First-principles data

transition-state theory on HSE06-D3(BJ)//r2SCAN+rVV10 run on α-cristobalite SiO₂(101) surface with 4.9 single silanol groups/nm², reaction O-InEt2* + NH3 → O-InEt(NH2)* + C2H6 (co-reactant's ligand exchange; following O-H* + InEt3 → O-InEt2* + C2H6; the grafted In is bonded to one O and one OH of the surface), 1.63 nm² cell (remark: r2SCAN+rVV10 missed its lab check on barriers; a lower path may exist) finished: common logarithm of the reaction rate in s⁻¹ per open site under 1 Torr of reactant gas at 100 °C = -2.5, common logarithm of the reaction rate in s⁻¹ per open site under 1 Torr of reactant gas at 200 °C = -1.4, common logarithm of the reaction rate in s⁻¹ per open site under 1 Torr of reactant gas at 300 °C = -0.6, common logarithm of the reaction rate in s⁻¹ per open site under 1 Torr of reactant gas at 400 °C = -0.1, log10 of the first-order rate constant in s⁻¹ for barrier crossing from the adsorbed state at 100 °C = -2.2, log10 of the first-order rate constant in s⁻¹ for barrier crossing from the adsorbed state at 200 °C = 1.0